Task: estimate the r2SCAN+rVV10 result for TlNb₂PS₁₀ in Pc.
Answer: average atomic basin volume of thallium from Bader analysis 32.5 Å³, average atomic basin volume of niobium from Bader analysis 12.1 Å³, average atomic basin volume of phosphorus from Bader analysis 9.5 Å³ and average atomic basin volume of sulfur from Bader analysis 25.3 Å³